First-principles data

AlBCr$_2$ (P6$_3$/mmc), uniaxial strain ∥ [11$\bar{2}$0]: +0.8% | DFT (r2SCAN) | lowest optical phonon frequency at Γ (imaginary shown as negative) 119.2 cm-1
HfLuNO$_2$ (I2$_1$2$_1$2$_1$) | DFT-PBEsol (remark: without LO-TO splitting) | top zone-centre optical mode 852 cm-1
Cu$_4$GeS$_4$SiTe$_2$ (Cm) | PBEsol+D3(BJ) | calculated band gap 0.22 eV
Pt2CuZn5 (I4/mmm) | DFT (r2SCAN) | atomic volume 13.7 Å³ per atom
P$_2$V (C2/m) | SG4 | heat of formation -0.78 eV/atom
Cd$_2$MgSe$_3$ (Cmc2$_1$), -1% biaxial strain parallel to (001) | DFT-PBEsol (remark: without LO-TO splitting) | top zone-centre optical mode 281 cm-1
Co$_2$P$_2$Ta (P$\bar{3}$m1), lattice fixed to that of ZrCo$_2$P$_2$ | DFT (r2SCAN) | ρ(300 K) 30.1 uOhm cm
Al$_2$As$_3$In$_2$P (Amm2) | r²SCAN+D3(BJ) | atomic volume 24.5 Å³ per atom
CuSiY (P4/nmm) | PET-OMat-S (machine-learned potential) | arithmetic mean of the Voigt and Reuss shear moduli 55.11 GPa | Young's modulus (Voigt–Reuss–Hill average) 137.2 GPa | C$_{11}$ 160.8 GPa | C$_{12}$ 37.77 GPa | C$_{13}$ 65.65 GPa | C$_{33}$ 146.1 GPa
NaRbS (P4/nmm), lattice fixed to that of CsNaS | hybrid DFT (HSE06) | calculated band gap 3.02 eV
HfIn$_6$Sc$_4$Ti (I4/mmm) | LDA+SOC | calculated band gap 0.00 eV
Ag5SnSb (P4/mmm) | DFT-PBEsol | heat of formation 0.05 eV/atom
FeHf$_4$Ni (P4/mmm) | AM05 | atomic volume 17.0 Å³ per atom
Zr4B2TeSe (P-6m2) | MACE-MPA-0 (machine-learned potential) | bulk modulus K 142 GPa
Zn4As2IBr (I-4) | DFT (r2SCAN) | calculated band gap 1.72 eV
Br$_6$Cu$_2$Hf (R$\bar{3}$) | DFT-PBEsol | average electronic part of the relative permittivity 5.672 | n$_∞$ (orientational average) 2.382
AuInSn$_2$ (P4/mmm) | PET-OMat-S (machine-learned potential) | arithmetic mean of the Voigt and Reuss shear moduli 12.38 GPa | Young's modulus (Voigt–Reuss–Hill average) 34.48 GPa | C$_{11}$ 65.75 GPa | C$_{12}$ 46.64 GPa | C$_{13}$ 47.22 GPa | C$_{33}$ 71.57 GPa
chalcopyrite P$_2$SiZn (I$\bar{4}$2d), +1.5% biaxial (001) strain at constant perpendicular cell length | MACE-MPA-0+D3(BJ) (machine-learned potential) | strain energy 5.772 meV per atom | avg. in-plane stress (+ = tension) 3.137 GPa
B$_2$GeMgN$_4$ (I$\bar{4}$2m), uniaxial strain ∥ [100]: -2.4% | DFT (r2SCAN) | strain energy 3.909 meV per atom | applied uniaxial stress (σ > 0 for tension) -6.012 GPa
CdAsP (I212121) | DFT (LDA) (remark: doubtful: it includes the strain energy of another functional's geometry) | E$_{mix}$ (ref. CdAs$_2$ and CdP$_2$, both I4122) 20.23 meV per atom
Al$_2$CaMg (Fm$\bar{3}$m), lattice fixed to that of CaMgIn$_2$ | hybrid DFT (HSE06) | calculated band gap 0.00 eV
Fe8Co2SnGe (I4/mmm) | HSEsol | N(E) within ~0.4 eV of E$_F$ 0.358 states/eV per atom | spin polarization near the Fermi level -27.38 % | maximum local spin moment 3.149 Bohr magnetons
Al$_5$AsPSb$_3$ (Imm2) | DFT (r2SCAN) | lowest optical phonon frequency at Γ (imaginary shown as negative) 58.06 cm-1 | average lattice thermal conductivity at room temperature 27.54 W/m-K | mean κ$_{lat}$ of the monoisotopic crystal at room temperature 27.99 W/m-K
Pd4Pt4Ag (I4/mmm) | EAM (force field) | C$_{44}$ 81.20 GPa | highest phonon frequency at q = 0 for the cell used in the calculation 186.9 cm-1 | E$_{mix}$ (ref. Pt$_8$Ag and Pd$_8$Ag, both I4/mmm) -9.568 meV per atom | Poisson's ratio ν$_H$ in the Hill approximation 0.383 | longitudinal sound velocity v$_l$ (polycrystalline) 4.373 km/s | speed of sound (shear waves, polycrystal) 1.908 km/s
Y2MoAl3 (R-3m) | DFT-PBEsol | lowest optical phonon frequency at Γ (imaginary shown as negative) 131.6 cm-1 | phonon resistivity ρ$_{ph}$ perpendicular to c at room temperature 60.25 uOhm cm | 300 K lattice-scattering resistivity along c 59.45 uOhm cm | electron-phonon coupling strength λ 0.505 | electron mean free path at room temperature 3.338 nm
PdPt (P$\bar{6}$m2) | TPSS | heat of formation 0.01 eV/atom
PdNi2Sn4 (R-3m), at 12 GPa | DFT-PBEsol | atomic volume 17.2 Å³ per atom
OSbYZn (P4/nmm) | AM05 (remark: doubtful: the gap is so narrow that the bands may be inverted) | m$_e$* 0.83 m_e
NiY$_2$Zn (P4/mmm) | optB86b-vdW | atomic volume 20.5 Å³ per atom
Ba$_3$NP (P6$_3$/mmc) | HISS | lowest optical phonon frequency at Γ (imaginary shown as negative) -34.45 cm-1
GeSY$_2$ (R$\bar{3}$m) | DFT (LDA) | lowest optical phonon frequency at Γ (imaginary shown as negative) 141.3 cm-1
AlBN$_2$ (Pm) | r²SCAN+rVV10 | lowest optical phonon frequency at Γ (imaginary shown as negative) 281.6 cm-1